{"compound": "pristine tungsten (110) surface", "system": "one impact of a neutral 25 eV Xe atom, incident along the normal, on a line that passes 0.87 Å from W at the top and 0.84 Å from W 2.1 Å below the top, slab at 0 K, at the moment of the greatest force on the projectile", "method": "r2SCAN+rVV10 on r2SCAN geometries", "remark": "not checked against measurements; one trajectory, not a mean", "relative potential energy (reference: substrate at rest, projectile far from the surface) [eV]": 13.02}
{"compound": "(0001) surface of α-quartz SiO2 bearing 9.7 geminal silanols per nm²", "system": "one impact of a neutral 50 eV Ar atom, incident along the normal, aimed at a point 0.1 Å from the highest Si atom, on a line that passes 1.36 Å from O at the top and 1.42 Å from O 0.2 Å below the top, slab at 0 K, at the moment of the greatest force on the projectile", "method": "RPBE on r2SCAN geometries", "remark": "not checked against measurements; one trajectory, not a mean", "relative potential energy (reference: substrate at rest, projectile far from the surface) [eV]": 23.60}
{"compound": "free sheet of graphene", "system": "one impact of a neutral 25 eV F atom, incident along the normal, aimed at a point 0.1 Å from the highest C atom, on a line that passes 0.10 Å from C at the top and 1.36 Å from C at the top, slab at 0 K, at the moment of the greatest force on the projectile", "method": "PBEsol on r2SCAN geometries", "remark": "not checked against measurements; one trajectory, not a mean", "relative potential energy (reference: substrate at rest, projectile far from the surface) [eV]": 13.41}
{"compound": "Si(100)-(2×1), with one Br on each dimer atom", "system": "one impact of a neutral 25 eV He atom, incident along the normal, aimed at a point 0.1 Å from the highest Si atom, on a line that passes 0.77 Å from Br 2.1 Å above the top and 0.10 Å from Si at the top, slab at 0 K, at the moment of the greatest force on the projectile", "method": "PBEsol on r2SCAN geometries", "remark": "not checked against measurements; one trajectory, not a mean", "relative potential energy (reference: substrate at rest, projectile far from the surface) [eV]": 13.58}